monoclinic S3SbY (space group P2_1/m, No. 11) by r²SCAN+SOC (remark: doubtful) => electron band mass 0.85 m_e
orthorhombic strontium zinc oxide (SrZnO2) (space group Cmcm, No. 63) by mBJ => electron band mass 0.42 m_e
BaMgAsH (space group P4/nmm) by GGA-PBEsol => electron band mass 0.57 m_e
rhombohedral Ru3Sb2Ti2 (space group R3m, No. 160) by r²SCAN => electron band mass 0.69 m_e